DFT results

Crystal & Space group & Case & Functional & Remark & Result \\
\hline
interstitial Cl in a-InGaZnO4 cooled at a rate of 3 K ps⁻¹ & - & vs. ½Cl2, Fermi level set to the CB edge, relaxed site structure for q = -1: twofold-coordinated chloride, r(Cl–Zn) = 2.29 Å and 2.46 Å & DD-PBE0 & a learned potential made the glass; not checked against measurements; one site in one model & formation energy at charge -1 -1.40 eV \\
*Mo(CO)5 → *Mo(CO)4 + *CO on the Si-terminated (112) facet of tetragonal-phase MoSi2 & - & - & r2SCAN+rVV10//rev-vdW-DF2 & this method puts whole depositions too far uphill & reaction energy for separately adsorbed reactants and products -0.39 eV \\
Mo(110) (clean surface) & - & ordered monolayer of the phosphonic acid C12H11O3P (R-PO(OH)2 → RPO3H* + ½ H2, R = biphenyl-4-yl), 4.09 molecules/nm², 2 per cell & BEEF-vdW on rev-vdW-DF2 geometries & not checked against measurements & ΔE_rxn per molecule (vs uncoated surface + gas, negative if favourable) -2.77 eV; work function of the bare surface 4.80 eV \\
gas-phase reaction WO2(OiPr)2 → WO2H(OiPr) + Me2CO & - & - & transition-state theory on CCSD(T)//PBE0-D3(BJ) & not checked against measurements & log10 of the high-pressure-limit rate constant in s⁻¹ at 200 °C -6.8; log10 of the high-pressure-limit rate constant in s⁻¹ at 300 °C -3.2; log10 of the high-pressure-limit rate constant in s⁻¹ at 400 °C -0.7 \\
individual Mo atom on an uncovered GaAs(110) substrate & - & surface reaction allowed & r2SCAN+rVV10 & this method missed its lab check; it reacts with the surface, and a lower structure may well be missing & adsorption energy relative to the isolated gas-phase atom (positive = exothermic) 2.89 eV \\
polar orthorhombic (Pca21) ZrO2 with Al on 6.25% of the cation sites and compensating vacancies on 1.56% of the O sites & - & (111) film at +1% biaxial strain, one quasi-random Zr30Al2O63 cell & r2SCAN meta-GGA & not checked against measurements & theoretical energy band gap (counting any defect levels) 4.02 eV \\
baddeleyite (O2Zr) & - & Co_Zr, net magnetization 5 μB (q = 0), 4 μB (q = -1) & HSE06 hybrid DFT & the host also self-traps holes; such energies were too low in their lab check & vertical photoionization energy for hole emission from charge state 0 2.21 eV \\
α-cristobalite SiO2(101) slab with single (Q3) silanols at a coverage of 4.9 nm⁻² & - & N atom (in C8H14HfNO; bonded to 2 C and Hf) of the adsorbed product of the step O-Hf(C5H5)(NMe2)2* + MeOH → O-Hf(C5H5)(NMe2)(OMe)* + HNMe2 (earlier: HfCp(NMe2)3 binds at O-H and loses NMe2 as HNMe2), adsorption density 0.61 nm⁻² & PBEsol ΔSCF on r2SCAN+rVV10 geometries & its lab check passed, but had no case like this; the product may have lower forms & N 1s core-level binding energy (CLBE, from the surface's pre-adsorption vacuum level, aligned to one measured peak) 403.36 eV \\
BaZn5 & Cmcm & r²SCAN geometry, cell setting with c < b < a & PBEsol + Boltzmann transport with a constant relaxation time & the same calculation in r2SCAN missed its lab check on Hall coefficients for a constant mean free path & low-field Hall coefficient R0 for H ∥ a at T = 295 K 7.30 ×10⁻¹⁰ m³/C; ordinary Hall coefficient R0 at 295 K in a weak field parallel to b (negative for electron-like carriers) 2.49 ×10⁻¹⁰ m³/C; ordinary Hall coefficient R0 in the low-field limit (T = 295 K, H ∥ c, negative for electrons) -0.371 ×10⁻¹⁰ m³/C; direction-averaged initial slope dρ_H/dB of the ordinary Hall resistivity at 295 K (negative if electron-like) 3.14 ×10⁻¹⁰ m³/C \\
amorphous In-Ga-Zn oxide (In:Ga:Zn = 4:1:1) & - & O atom (bonded to 2 In and 2 Ga; 3.36 Å from the defect) at an O vacancy holding one H (charge +1; as H on metal; the missing O was bonded to 2 In and 2 Ga; nearest metals Ga at 1.8 Å, Ga at 2.0 Å, In at 2.3 Å, In at 2.4 Å and Ga at 3.4 Å) & HSE06 on r2SCAN geometries & such values missed their lab check; a learned potential made the glass & oxygen-17 quadrupolar coupling C_Q 4.56 MHz \\
Hf0.5Zr0.5O2:Ce (Pca2₁, Ce on 6.25% of cation sites) & - & biaxially strained (+2%) (111) film, one Hf15Zr15Ce2O64 special quasi-random supercell, monodomain state, direction 1 the long axis and direction 3 the polar axis, with P measured from fluorite & r2SCAN+rVV10 & not checked against measurements & elastic constant C11 303 GPa; elastic constant C22 374 GPa; elastic constant C33 369 GPa; elastic constant C23 117 GPa; elastic constant C13 83 GPa; elastic constant C12 110 GPa \\
short-circuited capacitor of tetragonal P4mm BaTiO3(001) with Ni-terminated NiAl(001) electrodes & - & 17 cation layers, TiO2-terminated, CsCl-type NiAl strained to match the film, abrupt interfaces, single domain & r2SCAN+rVV10 & not checked against measurements & εzz at the film center (relative to bulk at the same in-plane lattice) -0.7 %; average out-of-plane polar cation–anion displacement in the bulk 0.14 Å \\
bare TiN(100) & - & C atom (bonded to 2 H and 2 C; one of 2 alike) of intact adsorbed 3-hexyne, coverage 0.86 per nm² & r2SCAN on r2SCAN+rVV10 geometries & a bond of the surface opens; the hole is probably overscreened in this small cell & q_Bader(C) with the core hole (hole charge included) -1.05 e; Bader electrons gained by the adsorbate upon core-hole creation (overestimates the charge transfer) 0.56 \\
encounter complex for gas-phase conversion of SnCl2 and AlH3 into SnHCl and AlH2Cl by ligand exchange & - & singlet state & ωB97X-D3(BJ) & - & Al-Cl internuclear distance for the bond formed in going from reactants to products 4.36 Å; Al-Cl MBO (bond formed on reaction) 0.04 \\
bare (110) face of tungsten & - & reaction AlMe2(OiPr) → AlC4H10O* + CH3* (AlMe2(OiPr) = isopropoxodimethylaluminium) at a full inhibitor layer of bis(dimethylamino)dimethylsilane (bound by SiMe2(NMe2)2 → SiC4H12N* + C2H6N*; 1.3 per nm²), less one molecule per cell,, surface cell area 1.48 nm², p = 10 Pa & transition-state theory on rev-vdW-DF2//r2SCAN+rVV10 & not checked against measurements; with estimated vibrations & log10(k/s⁻¹) from the adsorbed state at 250 °C 12.4 \\
gas-phase dissociative ionization e⁻ + MoO2(OiPr) → MoO(OiPr) + O⁺ + 2 e⁻ & - & - & ωB97M-V//ωB97X-D3(BJ) & not checked against measurements & 0 K thermochemical threshold energy 19.99 eV \\
Si(110) surface with all other sites capped by H & - & band of the bend of SiH bonded to three Si (4 modes per cell) at the reacting site before the step SiH3* → SiH* + H2(g) (at two bonded surface atoms (Ge-SiH3 and Ge-H)), in-plane cell area of 1.3 nm² & r2SCAN+rVV10 & - & min. harmonic freq. in the band 611 cm^-1; upper end of the band's harmonic frequency range 652 cm^-1 \\
Ni & Fm-3m & Cl trapped at a vacancy, ferromagnetic, vacancies in equilibrium, under 1 bar of Cl2, if no compound forms & PBEsol on rescaled RPBE geometries & not checked against measurements & base-10 logarithm of the solid solubility of chlorine at 100 °C in atoms per matrix atom -31.0; base-10 logarithm of the solid solubility of chlorine at 400 °C in atoms per matrix atom -18.4; base-10 logarithm of the solid solubility of chlorine at 800 °C in atoms per matrix atom -12.5 \\
Al3Ru2 & I4/mmm & - & DFT (PBEsol) & not checked against measurements; uses lower magnetic states in which it wasn't relaxed & energy of formation of a Schottky defect per formula unit in the dilute limit 10.76 eV; antisite defect pair formation energy in the dilute limit, without binding energy 3.68 eV; Ru Frenkel defect formation energy per pair, non-interacting limit 8.15 eV; Al Frenkel defect formation energy per pair, non-interacting limit 7.37 eV \\
outward transport of hydrogen atoms at the Al3Ta (110) facet terminated by aluminum & - & H adlayer at 10.0 at./nm² (7 at./cell), only the most weakly held atom starting below the surface, from its energetically preferred site within a depth of 2.15 Å to its preferred surface site & BEEF-vdW on rescaled rev-vdW-DF2 geometries & not checked against measurements & overall activation energy (no ZPE) 0.21 eV \\
reaction Ir(C2H4)2(Cp)* → Ir(cyclo[CCHCHCHCH])(C2H4)2* + H* on Si-terminated IrSi(011) (axes b < a < c) & - & - & rev-vdW-DF2 & - & transition-state C–H bond length for the bond being broken 1.50 Å; imaginary frequency of the transition state (magnitude, rigid slab) 783 cm^-1; Bader charge on the adsorbate in the transition state (net) -0.13 e; ZPE correction to Ea,fwd -0.19 eV \\
CH3CHCH adsorbed on Al-terminated RuAl(100) & - & - & rev-vdW-DF2 & - & q_Bader(ads) -0.82 e; adsorption-induced work function shift Δφ for a surface area of 1.07 nm² per adsorbate 0.24 eV; highest unscaled harmonic adsorbate frequency ω_max 3009 cm^-1 \\
dissociation step *Ru(C2H4)F4 → *RuF4 + *C2H4 on the (0001) facet of Ru & - & - & r2SCAN+rVV10//rev-vdW-DF2 & the same calculation in rev-vdW-DF2 missed its lab check & activation barrier relative to the adsorbed reactant 0.69 eV \\
perovskite-type CaTiO3 co-doped on the O sublattice with 1 N and 1 F per 8 formula units & - & most stable configuration found, fully relaxed, P1 symmetry, pseudocubic a ≤ b ≤ c & PBEsol on r2SCAN+rVV10 geometries & not checked against measurements & site-averaged aa component of the O Born effective charge tensor -3.18 e; mean Born effective charge Z*bb of O -3.18 e; mean O Born charge Z* parallel to the c axis -2.83 e; site-averaged aa component of the N Born effective charge tensor -1.83 e; mean Born effective charge Z*bb of N -1.84 e; mean N Born charge Z* parallel to the c axis -5.72 e \\